Calculated properties

orthorhombic Fe8Al5ZnGe2 (iron aluminum zinc germanide) in Amm2, #38, dopants close together by PBEsol+DMFT -> largest local d moment surviving at long times in the paramagnet 1.089 μB, maximum short-time (τ = 0) d-shell moment 1.928 μB
hexagonal V2Cl3Br3 in P-62m, #189, Ti_V center, with 25% titanium by r2SCAN+D3(BJ) -> a-axis length 6.343 Å, c-axis lattice parameter 6.012 Å, ⟨dNN⟩ (dopant site, 6-fold coordination) 2.443 Å, relative change in volume per atom 1.707 %
tetragonal HfNb2N (hafnium niobium nitride) in P4/nmm, #129, (100) face, film 6.5 angstroms in thickness by mBEEF -> WF 3.6 eV
YPd2Ga in Pnma, (100) surface, 7.3 Å film by HSE -> calculated bandgap 0.0 eV
rhombohedral Co2CuSn4 intermetallic in R-3m, #166, (10-11) face, film 3.5 angstroms in thickness by r2SCAN+rVV10 -> calculated bandgap 0.0 eV
monoclinic Ti6C5F in C2/m, #12, O_C center (site 2 of 3), sublattice concentration 1/20 by HSE -> D(E) averaged from about 0.4 eV below to about 0.4 eV above EF 0.256 states/eV per atom
Ca4Sn3GeN8 in R-3m, neutral Ca vacancy (site 1 of 2), 32-atom cell by B3LYP -> calculated energy gap between occupied and unoccupied states 0.000 eV, M_tot per cell 2 μB, largest local magnetic moment (spin contribution) 0.176 μB
tetragonal STO, Sc_Sr center, sublattice concentration 1/8 by r²SCAN (remark: doubtful) -> M_tot per cell 0.323 μB, largest local magnetic moment (spin contribution) 0.033 μB